Computed values

Crystal	Symmetry	Case	Method	Result
orthorhombic VPdAu	Pmmm	-	SCAN	N(E) within ~0.2 eV of EF 0.681 states/eV per atom
tetragonal Sr2AgAuBi2	P-4m2	+2% uniaxial strain along [100], other dimensions held	HSE06	N(E) within ~0.2 eV of EF 0.023 states/eV per atom; E(ε) − E(0) 2.426 meV/atom; longitudinal stress in uniaxial tension (+) or compression (−) 1.224 GPa
tetragonal BaSr4La4	I4/mmm	-	TM	N(E) within ~0.2 eV of EF 1.675 states/eV per atom
orthorhombic Pt3Fe3Cu2	Cmmm	-	HSE12s	N(E) within ~0.2 eV of EF 0.306 states/eV per atom; DOS spin polarization near EF -43.86 %; maximum site-projected spin moment 3.652 μ_B
rhombohedral Nb2RuCo3	R-3m	-	r2SCAN	N(E) within ~0.2 eV of EF 1.429 states/eV per atom
white tin (tin)	-	-	r2SCAN	N(E) within ~0.2 eV of EF 0.442 states/eV per atom; mean Fermi velocity ⟨vF⟩ 13.26 10⁵ m/s; relative energy (diamond lattice taken as zero) 125.9 meV/atom
monoclinic BaPdSn2	C2/c	-	PBEsol	N(E) within ~0.2 eV of EF 0.575 states/eV per atom; total energy with respect to the Cmcm structure 82.68 meV/atom
rhombohedral Al2Cu3	R-3m	-	PBEsol	N(E) within ~0.2 eV of EF 0.244 states/eV per atom
rhombohedral Cu6Ge	R-3m	-	r2SCAN	N(E) within ~0.2 eV of EF 0.274 states/eV per atom
rhombohedral Fe3Ni5	R-3m	+1.6% biaxial strain in the (0001) plane	PBEsol	N(E) within ~0.2 eV of EF 0.915 states/eV per atom; DOS spin polarization near EF -57.71 %; maximum site-projected spin moment 2.541 μ_B; E(ε) − E(0) 7.481 meV/atom; average in-plane stress (σxx + σyy)/2 (tensile > 0) 6.798 GPa
MnCoPd2Ni2	P2/m	-0.75% uniaxial strain along [010]	r2SCAN	N(E) within ~0.2 eV of EF 0.627 states/eV per atom; DOS spin polarization near EF -52.02 %; maximum site-projected spin moment 3.733 μ_B; E(ε) − E(0) 0.325 meV/atom; longitudinal stress in uniaxial tension (+) or compression (−) -1.228 GPa
tetragonal ordered Al2BiSe0.5S0.5	I-4m2	-	r2SCAN	N(E) within ~0.2 eV of EF 0.268 states/eV per atom
monoclinic SnSbSe2	P2_1/m	-1.5% biaxial strain in the (001) plane, other dimensions held	HSE06	N(E) within ~0.2 eV of EF 0.158 states/eV per atom
hexagonal indium(I) selenide (In2Se)	P6_3/mmc	-	PBEsol	N(E) within ~0.2 eV of EF 0.345 states/eV per atom
tetragonal BaMg2Au2	I4/mmm	+1.5% uniaxial strain along [001]	LDA	N(E) within ~0.2 eV of EF 0.457 states/eV per atom; E(ε) − E(0) 0.924 meV/atom; longitudinal stress in uniaxial tension (+) or compression (−) 0.856 GPa
orthorhombic WTaTe4	Cmm2	-	rSCAN	N(E) within ~0.2 eV of EF 0.495 states/eV per atom
tetragonal GdSc2ZnN	P4/mmm	at 2.5 GPa	HSE06	N(E) within ~0.2 eV of EF 0.449 states/eV per atom; DOS spin polarization near EF -32.43 %; maximum site-projected spin moment 7.030 μ_B
Ru4Cu3Ag2	Imm2	at 8 GPa	PBEsol	N(E) within ~0.2 eV of EF 0.887 states/eV per atom
trigonal Nb2VS4Te2	P3m1	-	rev-vdW-DF2	N(E) within ~0.2 eV of EF 0.907 states/eV per atom; DOS spin polarization near EF 1.92 %; maximum site-projected spin moment 0.838 μ_B
tetragonal CoNi4	I4/m	-	HISS	N(E) within ~0.2 eV of EF 0.252 states/eV per atom; DOS spin polarization near EF -22.92 %; maximum site-projected spin moment 2.224 μ_B
orthorhombic TiV2Mo	Immm	-	PBEsol	N(E) within ~0.2 eV of EF 1.371 states/eV per atom; mean Fermi velocity ⟨vF⟩ 3.053 10⁵ m/s; Hill shear modulus 59.22 GPa; aggregate Young's modulus Y (VRH) 160.6 GPa; Poisson's ratio (Voigt–Reuss–Hill average) 0.356; polycrystalline longitudinal elastic wave velocity vl 6.092 km/s
cubic FeNiSn	F-43m	-	PBEsol	N(E) within ~0.2 eV of EF 1.723 states/eV per atom; mean Fermi velocity ⟨vF⟩ 1.748 10⁵ m/s; DOS spin polarization near EF -76.32 %; Hill shear modulus 41.30 GPa; aggregate Young's modulus Y (VRH) 111.9 GPa; elastic stiffness constant C11 182.0 GPa
La4Au3Ga	Pmm2	-	r2SCAN	N(E) within ~0.2 eV of EF 0.864 states/eV per atom
orthorhombic SrCuO2	-	at 5 GPa	SG4	N(E) within ~0.2 eV of EF 0.170 states/eV per atom